DD-PBE0 on HSE06 geometries run on orthorhombic hafnium oxide (HfO2) [Pca21, No. 29], Ti_{Hf} defect, charge +1, spin 1/2, about C1 symmetry, nucleus: Hf with 7 O at 2.03 to 2.26 Å, 2.26 Å from the atom with the most spin (remark: a lower, rearranged state exists; the electron may be partly the host's own) finished: site spin magnetisation (Voronoi-cell integration) = -0.004 electrons